Within hybrid DFT (HSE06), Nb on Hf's site next to a vacancy of O in monoclinic HfO2 [P21/c] (in its lowest form at each charge) (remark: the supercell may bias an open shell's anisotropy; not checked against measurements) is found to have a slope of the formation energy with tensile biaxial strain in the (001) plane (charge -1, Fermi level at the valence band top) of -35 meV/% and a slope of the formation energy with tensile strain under uniaxial stress along [100] (charge -1, Fermi level at the valence band top) of -40 meV/%.
The Ge(Al)-Zr(Al) associate in sapphire (Al2O3) (most stable configuration of each charge state) was studied in DD-r2SCAN (remark: the supercell may bias an open shell's anisotropy; not checked against measurements), where its slope of the formation energy with tensile biaxial strain in the (001) plane (charge -1, Fermi level at the valence band top) equals -931 meV/% and its slope of the formation energy with tensile strain under uniaxial stress along [100] (charge -1, Fermi level at the valence band top) equals -328 meV/%.
Within hybrid DFT (HSE06), the Sn(Si)-V(Si) associate in α-quartz SiO2 [P3221] (most stable configuration of each charge state) (remark: depends on the cell's size; not checked against measurements) is found to have a slope of the formation energy with tensile biaxial strain in the (001) plane (charge 0) of -64 meV/%, a slope of the formation energy with tensile strain under uniaxial stress along [100] (charge 0, minimum over orientations) of -76 meV/% and a slope of the formation energy with tensile strain under uniaxial stress along [100] (charge 0, maximum over orientations) of 13 meV/%.
Ga on Hf's site next to W on Hf's site in HfZrO4 [Pc] (an ordered alloy, in its lowest form at each charge) was studied in hybrid DFT (HSE06) (remark: the supercell may bias an open shell's anisotropy; not checked against measurements), where its slope of the formation energy with tensile biaxial strain in the (001) plane (charge -1, Fermi level at the valence band top) equals 53 meV/% and its slope of the formation energy with tensile strain under uniaxial stress along [100] (charge -1, Fermi level at the valence band top) equals 17 meV/%.
The Al(Sn)-Zn(Sn) associate in rutile SnO2 (most stable configuration of each charge state) was studied in DD-r2SCAN (remark: the supercell may bias an open shell's anisotropy; not checked against measurements), where its slope of the formation energy with tensile biaxial strain in the (001) plane (charge -2, Fermi level at the valence band top) equals 17 meV/% and its slope of the formation energy with tensile strain under uniaxial stress along [100] (charge -2, Fermi level at the valence band top) equals 3 meV/%.
Within hybrid DFT (HSE06), the Ga(Mg)-V(Mg) associate in B1 MgO (most stable configuration of each charge state) (remark: the supercell may bias an open shell's anisotropy; not checked against measurements) is found to have a slope of the formation energy with tensile biaxial strain in the (001) plane (charge +1, Fermi level at the valence band top, minimum over orientations) of -38 meV/%, a slope of the formation energy with tensile biaxial strain in the (001) plane (charge +1, Fermi level at the valence band top, maximum over orientations) of 0 meV/%, a slope of the formation energy with tensile strain under uniaxial stress along [110] (charge +1, Fermi level at the valence band top, minimum over orientations) of -24 meV/% and a slope of the formation energy with tensile strain under uniaxial stress along [110] (charge +1, Fermi level at the valence band top, maximum over orientations) of 0 meV/%.
The Ca(Ga)-N(O) associate in monoclinic Ga2O3 (most stable configuration of each charge state) was studied in hybrid DFT (HSE06) (remark: the supercell may bias an open shell's anisotropy; not checked against measurements), where its slope of the formation energy with tensile biaxial strain in the (001) plane (charge +3, Fermi level at the valence band top) equals -243 meV/% and its slope of the formation energy with tensile strain under uniaxial stress along [100] (charge +3, Fermi level at the valence band top) equals 2 meV/%.
A vanadium substitutional on aluminum in rhombohedral AlLaO3 [R-3c] (most stable configuration of each charge state) was studied in hybrid DFT (HSE06) (remark: rough, as the host's stress is far from linear; the supercell may bias an open shell's anisotropy; not checked against measurements), where its slope of the formation energy with tensile biaxial strain in the (001) plane (charge 0) equals -144 meV/%, its slope of the formation energy with tensile strain under uniaxial stress along [100] (charge 0, minimum over orientations) equals -40 meV/% and its slope of the formation energy with tensile strain under uniaxial stress along [100] (charge 0, maximum over orientations) equals -24 meV/%.
Within hybrid DFT (HSE06), the La(Hf)-Y(Hf) associate in hafnon (HfSiO4) (most stable configuration of each charge state) (remark: the supercell may bias an open shell's anisotropy; not checked against measurements) is found to have a slope of the formation energy with tensile biaxial strain in the (001) plane (charge +1, Fermi level at the valence band top) of -466 meV/%, a slope of the formation energy with tensile strain under uniaxial stress along [100] (charge +1, Fermi level at the valence band top, minimum over orientations) of -243 meV/% and a slope of the formation energy with tensile strain under uniaxial stress along [100] (charge +1, Fermi level at the valence band top, maximum over orientations) of -201 meV/%.
Within hybrid DFT (HSE06), the Ga(Zr)-N(O) associate in m-ZrO2 (most stable configuration of each charge state) (remark: the supercell may bias an open shell's anisotropy; not checked against measurements) is found to have a slope of the formation energy with tensile biaxial strain in the (001) plane (charge +3, Fermi level at the valence band top) of -56 meV/% and a slope of the formation energy with tensile strain under uniaxial stress along [100] (charge +3, Fermi level at the valence band top) of -6 meV/%.
Within hybrid DFT (HSE06), the Mg(In)-V(In) associate in bixbyite In2O3 [Ia-3] (most stable configuration of each charge state) (remark: the pair may not be bound; the supercell may bias an open shell's anisotropy; not checked against measurements) is found to have a slope of the formation energy with tensile biaxial strain in the (001) plane (charge -3, Fermi level at the valence band top, minimum over orientations) of -75 meV/%, a slope of the formation energy with tensile biaxial strain in the (001) plane (charge -3, Fermi level at the valence band top, maximum over orientations) of -39 meV/%, a slope of the formation energy with tensile strain under uniaxial stress along [110] (charge -3, Fermi level at the valence band top, minimum over orientations) of -47 meV/% and a slope of the formation energy with tensile strain under uniaxial stress along [110] (charge -3, Fermi level at the valence band top, maximum over orientations) of 7 meV/%.